Q: What does r²SCAN+rVV10 give for ilmenite-type CuVO3 (R-3)?
A: The calculated band gap is 0.70 eV.

Task: estimate the r²SCAN result for Dy2Fe15Co2C (C2/m).
Answer: energy of formation -0.02 eV per atom

Task: estimate the HSE result for MgSc₂O₄ (Cmce, no. 64).
Answer: net moment 0.00 μB per atom

Task: estimate the r²SCAN result for Co₃Be₂B (Cmmm, no. 65).
Answer: volume 8.1 Å³ per atom

Q: What does r²SCAN+rVV10 give for a (101) slab of Ag₂MgSnTe₄ (I4̄2m, no. 121)?
A: The surface energy is 0.41 J/m².

Task: estimate the r²SCAN result for V8Ni (I4/mmm).
Answer: density 6.68 g/cm³, energy above competing phases 4 meV/atom, cohesive energy 4.74 eV/atom and states at Fermi level 0.90 per eV per atom

Q: What does r²SCAN give for Ag₂FeSiSe₄ (Pmn2₁, no. 31)?
A: The largest atomic moment is 3.31 μB, the magnetisation is 0.00 T and the lead of parallel spins over the best other order is -8 meV per magnetic atom.

Task: estimate the r²SCAN+rVV10 result for a (101̄1) slab of SrPd₆Sn₄ (P6̄m2, no. 187).
Answer: surface energy 1.21 J/m²

Task: estimate the r²SCAN result for Mg₂IrSn (F4̄3m, no. 216).
Answer: density 8.62 g/cm³, energy above competing phases 196 meV/atom, cohesive energy 3.71 eV/atom and states at Fermi level 0.32 per eV per atom

Task: estimate the r²SCAN result for Mg3In2Se6 (R3).
Answer: volume 28.2 Å³ per atom

Q: What does r²SCAN give for a (0001) slab of Ti₆Ga₂N (P3̄m1, no. 164)?
A: The work function is 4.20 eV.

Task: estimate the a learned potential, harmonic, on a structure that the potential relaxed and DFT didn't result for Mg₂HgTe₃ (Cc, no. 9).
Answer: lowest optical phonon at Γ (negative if imaginary) by a learned potential 25 cm⁻¹, highest phonon at Γ without the LO shift by a learned potential 274 cm⁻¹, lowest phonon among the waves that double the cell (negative if imaginary) by a learned potential 22 cm⁻¹, most imaginary phonon (negative, or 0 if there is none) by a learned potential 0 cm⁻¹, top of the phonon spectrum by a learned potential 284 cm⁻¹ and mean phonon frequency by a learned potential 138 cm⁻¹

Q: What does r²SCAN+rVV10, harmonic give for Ra2ZrS4 (I4/mmm)?
A: The lowest optical phonon at Γ (negative if imaginary) by r2SCAN is 51 cm⁻¹, the highest phonon at Γ without the LO shift by r2SCAN is 346 cm⁻¹, the lowest phonon among the waves that double the cell (negative if imaginary) by r2SCAN is 27 cm⁻¹, the most imaginary phonon (negative, or 0 if there is none) by r2SCAN is 0 cm⁻¹, the top of the phonon spectrum by r2SCAN is 451 cm⁻¹ and the mean phonon frequency by r2SCAN is 156 cm⁻¹.

Q: What does r²SCAN give for CuAlSeS (I212121)?
A: The density is 4.21 g/cm³, the energy above competing phases is 9 meV/atom and the cohesive energy is 4.10 eV/atom.

Q: What does r²SCAN+rVV10 give for CsAgZrTe₃ (Cmcm, no. 63)?
A: The energy of formation is -0.95 eV per atom.

Task: estimate the r²SCAN result for ZrFe₃Si₂ (Pmmn, no. 59).
Answer: largest atomic moment 2.76 μB, magnetisation 0.77 T, size of the spin polarisation at Fermi level 3 % and lead of parallel spins over the best other order -25 meV per magnetic atom

Task: estimate the r²SCAN result for DyFe₂B₂ (I4/mmm, no. 139).
Answer: volume 11.8 Å³ per atom

Task: estimate the r²SCAN result for ScAlGe (Cmcm, no. 63).
Answer: energy of formation -0.64 eV per atom

Task: estimate the r²SCAN result for Sr2Pt8P (Amm2).
Answer: energy of formation -0.79 eV per atom

Q: What does HSE give for Tl6Si2O7 (P-3)?
A: The calculated band gap is 2.16 eV.

Q: What does r²SCAN+rVV10 give for a (301) slab of Sb₂Se₂S (Pnma, no. 62)?
A: The surface energy is 0.29 J/m².

Task: estimate the r²SCAN+rVV10 with independent particles and HSE06's gap, at long wavelengths result for Mg2GeSiN4 (Pc).
Answer: long-wave birefringence by independent particles 0.020 and long-wave refractive index by independent particles 2.03

Q: What does HSE give for MgCdBe₂Se₄ (I4̄2m, no. 121)?
A: The calculated band gap is 3.21 eV.

Task: estimate the r²SCAN result for Nb₃N₂ (Immm, no. 71) (temperature: 300) (remark: without scattering by electrons; metallic, and in good metals electrons carry most of the heat; the lattice part leaves out scattering by electrons, so may be too high).
Answer: lattice thermal conductivity in its best direction at 300 K by the Boltzmann equation in r2SCAN 32.92 W/(m K), mean lattice thermal conductivity with one isotope of each element at 300 K by the Boltzmann equation in r2SCAN 26.65 W/(m K), lattice thermal conductivity along a at 300 K by the Boltzmann equation in r2SCAN 27.09 W/(m K), lattice thermal conductivity along b at 300 K by the Boltzmann equation in r2SCAN 19.60 W/(m K) and lattice thermal conductivity along c at 300 K by the Boltzmann equation in r2SCAN 32.92 W/(m K)